DFT results

crystal & symmetry & theory & result & lab value \\
\hline
Gd$_{2}$Y$_{3}$S$_{6}$ & C2/m & r2SCAN & volume 23.2 Å³/atom & - \\
Nb$_{3}$SBr$_{3}$Cl$_{4}$ & P3m1 & r2SCAN+rVV10 & electrons per atom (filled shells, Nb 4d) 3.9; electrons per atom (filled shells, S 3p) 4.3; band centre from the valence band top (filled shells, S 3p) -3.09 eV; electrons per atom (filled shells, Br 4p) 5.1; band centre from the valence band top (filled shells, Br 4p) -3.93 eV; electrons per atom (filled shells, Cl 3p) 5.4 & - \\
Sc3Ni2In & P4/mmm & r2SCAN & electrons per atom (filled shells, In 5p) 2.5; band centre from the Fermi level (filled shells, In 5p) -2.62 eV & - \\
ZrF4 & P-1 & r2SCAN & formation energy -4.00 eV/atom & ZrF4 (C2/c): formation enthalpy -1911 kJ/mol, or -3.961 eV/atom (298 K, fluorine bomb calorimetry) \\